First-principles data

Compound; Space group; System; Functional; Remark; Volume [Å³ per atom]
ordered Ga0.5Al0.5N; C2; -; DFT-PBEsol; -; 10.5
Sc6CdB2Sb; P4/mmm; +2.4% uniaxial strain parallel to [001]; PET-OMAD-S (machine-learned potential); -; 19.9
BiAlPAs; P3m1; -; PET-OMat-S (machine-learned potential); -; 28.3
LaSb2FeO6; R3; -; DFT-PBEsol; -; 14.6
LiAlTe2; R3m; -; rev-vdW-DF2; -; 30.0
MgPbSSe; R3m; -; PET-MAD-S 1.6 (machine-learned potential); -; 23.5
Ni3SO6; R3; -; DFT-PBE; not the ground state; 9.5
CdZnSnO4; Pmma; +1.6% equibiaxial strain in (001); SevenNet-0 (machine-learned potential); -; 13.6